{"compound": "AuAlGa", "space_group": "F-43m, no. 216", "method": "PET-MAD-S 1.6 (machine-learned potential)", "formation energy per atom [eV atom⁻¹]": -0.35}
{"compound": "MgPd6Au", "space_group": "P4/mmm, no. 123", "system": "substitutional Fe on the Pd site (next to 4 Au and 8 Pd), sublattice concentration 1/24", "method": "DFT (PBEsol)", "cell length a [angstrom]": 3.906, "unit cell dimension c [angstrom]": 7.833, "average distance from the impurity site to the 12 nearest atoms [angstrom]": 2.747, "volume change per atom [%]": -0.313}
{"compound": "BaNi2AsP", "space_group": "I4mm, no. 107", "method": "DFT (PBEsol)", "cell length a [angstrom]": 3.961, "unit cell dimension c [angstrom]": 11.89, "density ρ [g cm⁻³]": 6.421, "mean nearest-neighbour distance [angstrom]": 2.472, "min. internuclear distance [angstrom]": 2.224}
{"compound": "WTe2", "space_group": "R3m, no. 160", "system": "2D slab, 1 monolayer", "method": "PET-MAD-S 1.6 (machine-learned potential)", "remark": "doubtful: it includes the strain energy of another functional's geometry", "formation energy per atom [eV atom⁻¹]": -0.06}